compound	space group	method	remark	compression modulus [GPa]	expt.
tetragonal ordered Cd0.8Hg0.2Se	I-4m2	Stillinger-Weber (force field)	-	53	-
hexagonal ordered ScSe0.5S0.5	P6_3/mmc	DFT (PBEsol)	-	102	-
orthorhombic Li6Be3SiGe2	Imm2	SevenNet-l3i5 (machine-learned potential)	-	70	-
monoclinic Ca6Si2SO	C2/m	PBEsol+D3	-	53	-
trigonal LiCaGaF6	P312	DFT (PBEsol)	-	68	-
rhombohedral CaLa2P	R-3m	DFT (PBEsol)	-	25	-
monoclinic La4Ni3PdZn2	Cm	DFT (r2SCAN)	-	76	-
tetragonal AgCuAl2Te4	I-42m	DFT (PBEsol)	-	54	-
YPo	Fm-3m	rev-vdW-DF2	-	56	-
Sc3CuZn3Si2	P-62m	PET-OMat-S (machine-learned potential)	-	94	-
Sr3PdAl3Ge2	P-62m	MACE-MPA-0 (machine-learned potential)	-	49	-
MgCo2P2	Fmmm	DFT (r2SCAN)	-	167	-
monoclinic Cs2CdPbO4	P2/m	MACE-MPA-0 (machine-learned potential)	-	69	-
trigonal MgAs2O6	P-31m	DFT (PBEsol)	-	143	-
monoclinic Sn7Si5	Cm	DFT (PBEsol)	-	48	-
tetragonal Ga2GeS	I-42d	DFT (PBEsol)	-	64	-
orthorhombic Au3CuGa2	Pmmn	DFT (PBEsol)	-	131	-
monoclinic Ag2CuIn4	C2/m	DFT (PBEsol)	-	72	-
Ru5Ni2Al7	P4/mmm	PET-OMat-S (machine-learned potential)	-	181	-
rhombohedral Nb2W5	R-3m	SevenNet-0 (machine-learned potential)	-	278	-
orthorhombic Th4N2Bi2SO	C222	DFT (r2SCAN)	-	86	-
monoclinic Mg2Hg3Zn2Te7	Cm	DFT (PBEsol)	-	42	-
monoclinic TaNb4Fe	C2/m	DFT (r2SCAN)	-	171	-
tetragonal La2Co3CuAs4	P-4m2	DFT (PBEsol)	-	133	-
Ag3ZnAl6	P-3m1	PET-OMAD-S (machine-learned potential)	doubtful: the cell is unstable against strain in DFT	96	-
α-dimagnesium tricarbide	-	hybrid DFT (HSE06)	-	96	Mg2C3 (β, monoclinic, C2/m): bulk modulus 103 GPa
cubic TiFeCoSn	F-43m	MACE-MPA-0 (machine-learned potential)	-	164	-
tetragonal TaNb2Al	P4/mmm	DFT (PBEsol)	-	175	-
orthorhombic ordered Au2Sn0.5Ge0.5Sb	Imma	DFT (PBEsol)	-	94	-
monoclinic BaYCuSe3	P2_1/m	PET-OMAD-S (machine-learned potential)	-	47	-
tetragonal Ga2Sn4BiAs	I-4	SevenNet-l3i5 (machine-learned potential)	-	31	-
tetragonal Mg5Zr4	I4/mmm	DFT (PBEsol)	-	59	-